Calculated properties

PBEsol gives Na2HgO2 (I4/mmm, tetragonal) (-1.5% uniaxial strain along [100], other dimensions held) an E_strained − E_unstrained of 1.055 meV per atom and a uniaxial stress (+ tensile, − compressive) of -1.203 GPa.
r2SCAN+D3(BJ) gives ordered InTe0.5Se0.5 (R3m, rhombohedral) a volume of 32.7 Å³/atom.
WC predicts that TlAsF6 (R-3, rhombohedral) has a calculated minimum direct band gap of 4.875 eV.
PET-OMat-S (machine-learned potential) gives Mg3Cd2ZnTe6 (P-4m2, tetragonal) a volume of 34.3 Å³/atom.
r2SCAN predicts that TiMoNi (Fmmm, orthorhombic) has a density of electronic states g(E) within roughly 0.2 eV on either side of the Fermi level of 0.971 states/eV per atom, an orientationally averaged unscreened plasma frequency of 3.642 eV and a ρ_0λ averaged over transport directions of 10.90 10⁻¹⁶ Ω m².
PBEsol predicts that ZrGeSiN4 (Imma, orthorhombic) has an enthalpy of formation of -0.68 eV atom⁻¹.
PBEsol+U predicts that MgCu2SiO3Se (Cm, monoclinic) has a calculated minimum direct band gap of 1.058 eV.
HSE06 predicts that GaAlN2 (R-3m) (at 4.5 GPa) has a calculated minimum direct band gap of 4.447 eV.
PBEsol gives Y3Ir2Pd (P4/mmm, tetragonal) a softest optical mode frequency at q = 0 (negative if unstable) of 61.86 1/cm, a ρ_c (phonon-limited, 300 K) of 8.748 μΩ cm and an electron mean free path (EMFP) at 300 K of 13.04 nm.
N12 predicts that LiNbOsPb (F-43m) (on the lattice of LiNbOsSn) (remark: without LO-TO splitting) has a highest phonon wavenumber at q = 0 (without LO–TO splitting) of 436 1/cm.
HSE06 gives Ti2Zr4N3 (Cm, monoclinic) (on the lattice of Ti2Nb4N3) a density of electronic states g(E) within roughly 0.2 eV on either side of the Fermi level of 0.484 states/eV per atom.
r2SCAN gives ordered BaZn0.5Cd0.5 (P4/mmm, tetragonal) an e-ph resistivity at 300 K (I ∥ ab) of 28.77 μΩ cm, a ρ_c (phonon-limited, 300 K) of 27.62 μΩ cm, an electron-phonon coupling constant λ of 0.516 and an electron mean free path (EMFP) at 300 K of 5.629 nm.
PET-MAD-S 1.6 (machine-learned potential) gives In4PBiSb2 (R3m, rhombohedral) a bulk elastic modulus of 44 GPa.
PBEsol+U gives Pb2ScNbO6 (P4/mmm, tetragonal) (remark: doubtful) a harmonic mean of the directional hole effective masses of 0.454 m₀.
PBEsol predicts that LuMoN3 (Ama2, orthorhombic) has a CBM effective mass of 1.00 m₀.
PBEsol gives fluorite-type NiSi2 (+1.5% biaxial strain in the (110) plane) a softest optical mode frequency at q = 0 (negative if unstable) of 288.4 1/cm.